Sn2S3Se [P3m1], neutral S-on-Sn antisite (site 2 of 4), 36-atom cell | PBE+D3(BJ) | mean outward shift of the defect site's first shell of neighbours -0.089 Å | largest shift of a host atom 0.139 Å
GaSe, neutral Se vacancy in a sheet, 36-atom cell, Ga-rich growth conditions | PET-OMat-S+D3(BJ) (machine-learned potential) | defect formation energy 1.6 eV
Ga4TeSe3 [P3m1], neutral Te vacancy, 32-atom supercell, referenced to the pure elements | PET-OMat-S (machine-learned potential) (remark: doubtful: it includes the strain energy of another functional's geometry) | defect formation energy 1.5 eV
WMoS3Se [P3m1], neutral W vacancy (site 1 of 2), 36-atom supercell, referenced to the pure elements | DFT (PBE) (remark: doubtful: it includes the strain energy of another functional's geometry) | defect formation energy 6.1 eV
FeSi-type RuSi, (001) face, 7.0 Å thick | DFT (PBEsol) | work function 4.8 eV
theta-Al2O3 [C2/m], (110) surface, 5.7 Å film | SevenNet-0 (machine-learned potential) | surface energy 1.4 J/m² [experimental value: Al2O3 (phase not stated): mean surface energy = 0.905 J/m² (face)]
In2GaAl2Sb5 [Cm] | DFT (PBEsol) (remark: doubtful: it includes the strain energy of another functional's geometry) | energy of mixing from In3Al2Sb5 and Ga3Al2Sb5 in the Imm2 structure 2.527 meV/atom
YAuO2 [P63/mmc], F-for-O substitution, doped at 1 in 16, biaxially strained by -1.5% in the (0001) plane | DFT (PBEsol) (remark: doubtful: it includes the strain energy of another functional's geometry) | substitution energy 1.0 eV
HfSSe, neutral Se vacancy in a sheet, 36-atom cell, from the pure elements | r2SCAN meta-GGA | defect formation energy 3.6 eV
YIn2N3 [Immm], (001) face, 14.9 Å thick | DFT (PBE) | mean distance to the nearest neighbour 2.310 Å | distance between the film's outermost nuclei 13.25 Å | shortest distance between two atoms 2.258 Å
δ-WN, Nb-for-W substitution, 1/18 substitution | PET-MAD-S 1.6 (machine-learned potential) | substitution energy -2.3 eV
Hf2ZrS4Se2 [C2/m] | PBE+D3(BJ) | energy of formation -1.6 eV per atom
Nb2CN [P-6m2], (11-20) face, 4.5 Å thick | DFT (PBEsol) | mean distance to the nearest neighbour 2.096 Å | distance between the film's outermost nuclei 2.773 Å | shortest distance between two atoms 2.042 Å
B20 ReSi, (001) face, 4.8 Å thick | DFT (PBEsol) | work function 4.9 eV
B2NP [R3m], (11-20) face, 5.8 Å thick | DFT (PBE) | electron affinity 4.2 eV
face-centered cubic Ba, (111) face, 10.7 Å thick | r2SCAN meta-GGA (remark: doubtful) | density of states within about 0.2 eV of the Fermi level 1.956 states/eV per atom